Simulation summary

1. amorphous InGaZnO4, O atom (neighbours Ga at 1.85 Å (which has 4 O), In at 2.09 Å (5 O), In at 2.23 Å (5 O); 2.83 Å from the defect) at an O vacancy (charge +2; the missing O was bonded to 3 In and 1 Ga; nearest metals In at 2.2 Å, Ga at 2.2 Å, In at 2.4 Å, In at 2.9 Å and Zn at 3.5 Å): HSE06 on r2SCAN geometries (remark: such values missed their lab check; a learned potential made the glass) ¹⁷O quadrupole coupling constant (C_Q) -4.56 MHz, η (EFG) 0.63
2. amorphous In-Zn oxide (In:Zn = 1:1), O atom (bonded to 4 In; 3.69 Å from the defect) at an O vacancy holding two H (charge 0; as two H on metals; the missing O was bonded to 3 In and 1 Zn; nearest metals Zn at 1.9 Å, In at 2.1 Å, In at 2.2 Å, In at 2.7 Å and Zn at 3.2 Å): DFT (r2SCAN) (remark: such values missed their lab check; a learned potential made the glass) ¹⁷O quadrupole coupling constant (C_Q) 5.96 MHz, η (EFG) 0.57
3. amorphous Ga2O3, O atom (bonded to 3 Ga at 1.87 to 1.96 Å), defect-free, quenched sample 3: DFT (r2SCAN) (remark: such values missed their lab check; a learned potential made the glass) ¹⁷O quadrupole coupling constant (C_Q) 4.44 MHz, η (EFG) 0.25
4. amorphous In-Ga-Zn oxide (In:Ga:Zn = 1:3:2), O atom (bonded to 1 In and 2 Ga at 1.84 to 2.12 Å), defect-free, quenched sample 3: HSE06 on r2SCAN geometries (remark: such values missed their lab check; a learned potential made the glass) ¹⁷O quadrupole coupling constant (C_Q) 5.92 MHz
5. amorphous oxide with a metal composition of In:Ga:Zn = 2:1:1, O atom (bonded to 3 In and 1 Zn at 2.01 to 2.21 Å), defect-free, melt-quenched sample 3: DFT (r2SCAN) (remark: such values missed their lab check; a learned potential made the glass) ¹⁷O quadrupole coupling constant (C_Q) 4.27 MHz, η (EFG) 0.07
6. amorphous oxide with a metal composition of In:Ga:Zn = 3:1:2, O atom (bonded to 1 In, 1 Ga and 2 Zn at 1.87 to 2.32 Å), defect-free, melt-quenched sample 5: HSE06 on r2SCAN geometries (remark: such values missed their lab check; a learned potential made the glass; the sign means little, as η is near 1) ¹⁷O quadrupole coupling constant (C_Q) 2.27 MHz
7. In₂O₃ in the amorphous phase, O atom (bonded to 4 In at 2.14 to 2.51 Å), defect-free, melt-quenched sample 2: DFT (r2SCAN) (remark: such values missed their lab check; a learned potential made the glass) ¹⁷O quadrupole coupling constant (C_Q) 3.10 MHz, η (EFG) 0.37
8. amorphous oxide with a metal composition of In:Ga:Zn = 2:2:1, O atom (bonded to 2 In, 1 Ga and 1 Zn at 1.82 to 2.37 Å), defect-free, melt-quenched sample 2: HSE06 on r2SCAN geometries (remark: such values missed their lab check; a learned potential made the glass) ¹⁷O quadrupole coupling constant (C_Q) 2.81 MHz